reduced-density amorphous InGaZnO₄ (ρ = 5.24 g cm⁻³), O atom (bonded to 1 In, 1 Ga and 1 Zn; 3.87 Å from the defect) at interstitial H (charge -1; as H on metal; nearest metals In at 1.8 Å, In at 2.9 Å, Zn at 3.3 Å, In at 3.4 Å and Zn at 3.5 Å) / r2SCAN (remark: such values missed their lab check; a learned potential made the glass; usually not the lowest form at this charge) / electric quadrupole coupling constant C_Q of the O-17 nucleus 3.54 MHz / η_Q 0.23